- clean Mo(110) surface, Cl atom (bonded to Si, and to Mo of the surface) of intact adsorbed SiH2Cl2, at a coverage of 0.89/nm²: r²SCAN+rVV10 (remark: at best metastable, as a reacted form is lower) bond length d(Cl-Si) 2.26 angstrom, chlorine–molybdenum bond distance to the surface 2.59 angstrom, z − z(top heavy atom of the adsorbate-free surface) 2.6 angstrom